Calculations on cubic BiSnCu [F-43m, No. 216] with DFT-PBEsol (remark: without LO-TO splitting) yield an ω_max(Γ) of 112 cm^-1.
With DFT-r2SCAN, we obtain for Sc2PdAl3 [R-3m] a density of 4.396 g/cm^3, an average nearest-neighbor distance ⟨d_NN⟩ of 2.765 Å, an a of 5.351 Å, a length of lattice vector c of 12.67 Å and a mean bond length between the Sc site and its 16 nearest neighbours of 3.137 Å.
Calculations on rhombohedral SnAu2Sb [R-3m, No. 166] with DFT-HSE06 yield an E_form of -0.01 eV atom⁻¹.
With PET-OMAD-S (machine-learned potential), we obtain for orthorhombic PtNb2Ti [Ama2, No. 40] a cell volume per atom of 16.4 Å³/atom.
Calculations on cubic ZnNb3 [Pm-3m, No. 221] (lattice parameters set to Zr3Zn values) with WC (remark: without LO-TO splitting) yield an ω_max(Γ) of 173 cm^-1.
With DFT-HSE06, we obtain for Ca3Ag [P-6m2] a lowest zone-center optical phonon frequency (negative if imaginary) of 55.87 cm^-1.
Calculations on orthorhombic C3Ge2Si [Imm2, No. 44] with DFT-PBEsol (remark: without LO-TO splitting) yield an ω_max(Γ) of 938 cm^-1.
With DFT-HSE06, we obtain for trigonal RuSrTeO6 [P312, No. 149] (20 GPa) (remark: without LO-TO splitting) an ω_max(Γ) of 776 cm^-1.
Calculations on rhombohedral Al5W [R32, No. 155] with SOGGA (remark: without LO-TO splitting) yield an ω_max(Γ) of 413 cm^-1.
With PET-OMat-S (machine-learned potential), we obtain for hexagonal Ni4SiAs3 [P-6m2, No. 187] a stiffness matrix element C44 of 68.07 GPa, a ν_VRH of 0.359, a longitudinal wave velocity of the polycrystalline aggregate of 5.258 km/s, a polycrystalline transverse sound velocity of 2.465 km/s and a θ_D from elastic constants of 343.1 K.
Calculations on tetragonal WTi2 [I4/mmm, No. 139] with DFT (LDA) yield a density of states N(E) averaged over approximately E_F ± 0.2 eV of 1.717 states/eV per atom and a mean carrier speed at the Fermi energy of 2.633 10⁵ m/s.
With PET-OMat-S (machine-learned potential), we obtain for orthorhombic AlZn2Pd3 [Cmmm, No. 65] (lattice parameters set to Cu3Zn2Al values) (remark: without LO-TO splitting) an ω_max(Γ) of 338 cm^-1.